Computed values

| Formula | Symmetry | Case | Theory | Electron affinity χ [eV] |
|---|---|---|---|---|
| pyrochlore Bi2Pt2O7(1 1 0) surface | - | top layer 2 O, then BiPt, from the bulk band edges | r²SCAN | 4.19 |
| monoclinic C4H12N2O10P2V2(0 0 1) surface | P2_1/c | top layer a half layer of H, then 2 H and VO, from the bulk band edges | HSE | 2.13 |
| orthorhombic perovskite CaTiO3(0 1 0) surface | - | top layer CaO, then O, from the bulk band edges | r²SCAN | 1.60 |
| triclinic Rb2AgAsS4(0 0 1) surface | P-1 | top layer S, then Rb, from the bulk band edges | r²SCAN+rVV10 | 2.66 |
| TaBO4 | I41/amd | (112) surface, ending in O over O and TaB, from the bulk band edges | HSE | 3.79 |
| orthorhombic HgZn3Te4(1 1 0) surface | Pmn2_1 | top layer ZnTe, then Te, from the bulk band edges | r²SCAN+rVV10 | 4.02 |
| hexagonal Rb3Nb2Br9(10-10) surface | P6_3/mmc | top layer Br, then a half layer of Rb and 4 Br, from the bulk band edges | HSE | 3.66 |
| monoclinic Ba5SiO4Br6(1 2 -1) surface | C2/c | top layer Si, then BaOBr2, from the bulk band edges | HSE | 0.45 |
| monoclinic Ca2B2O5(0 0 1) surface | P2_1/c | top layer O, then Ca, from the bulk band edges | HSE | 0.61 |
| LiAlSiO4·H2O | Pna21 | (100) surface, ending in O over H2O, from the bulk band edges | HSE | 1.54 |
| BaBiBS4 | C2/m | (100) surface, ending in S over Bi, from the bulk band edges | HSE | 3.08 |
| Rh2O3 | Pbcn | (010) surface, ending in O over 2 O, from the bulk band edges | r²SCAN | 5.15 |